We ran DFT (r2SCAN) on W substituting for Sc in ScAg3Zn2 [P63/mmc] (1 in 6) and found that its substitution energy is 3.5 eV. We ran PET-OMAD-S (machine-learned potential) on Pb substituting for Pt in Ca2PtNiN [P4/mmm] (1 in 6) and found that its substitution energy is 0.9 eV. When La substituting for Y in Y2Pt3NiGe4 [C222] (1 in 6) is calculated with DFT (r2SCAN), the substitution energy is -0.3 eV. We ran r²SCAN+D3(BJ) on a beryllium-on-selenium substitution (Be_Se) (site 3 of 3) in HfSe3 [P21/m, monoclinic] (1/24 substitution) (remark: doubtful) and found that its substitution energy is 1.9 eV.